When a 2-atom palladium cluster on oxygen-covered Mo(110) (1/2 monolayer, three-fold hollows, 2×1) (putative global minimum, including any reaction with the surface) is calculated with r2SCAN+rVV10 (remark: this method missed its lab check; may include a change of the surface itself; it reacts with the surface, and a lower structure may well be missing; this method wrongly makes the bulk metal magnetic), the formation energy per atom relative to the bulk metal is 0.28 eV. We ran r2SCAN+rVV10 on Mo_3 on clean monoclinic WO3(001) (lowest-energy structure found, unreacted with the surface) (remark: this method missed its lab check; may include a change of the surface itself; an atom lies within the surface; rests on an intact structure that is metastable against reacting with the surface) and found that its formation energy per atom relative to the bulk metal is 1.73 eV and its per-atom atomisation energy of the adsorbed cluster into gas-phase atoms, leaving the clean slab is 4.25 eV. We ran GGA-PBEsol on Ir_5 on clean monoclinic ZrO2(-111) (lowest-energy structure found, unreacted with the surface) (remark: the same calculation in r2SCAN+rVV10 missed its lab check) and found that its formation energy per atom relative to the bulk metal is 2.55 eV and its per-atom atomisation energy of the adsorbed cluster into gas-phase atoms, leaving the clean slab is 5.83 eV.